We ran LDA on trigonal AlInAs2 [P-3m1] (at 1 GPa) and found that its calculated energy gap is 0.0 eV.
We ran GGA-PBEsol on CoCuAl [Pmmm] and found that its volume is 14 A^3/atom.
When orthorhombic WMo3S8 [Pmm2] is calculated with PBE+D3(BJ), the volume is 17 A^3/atom.
When tetragonal Sr2TiBiO6 [P4/mmm] is calculated with MACE-MPA-0 (machine-learned potential), the lowest zone-center optical phonon frequency (negative if imaginary) is -263.5 1/cm.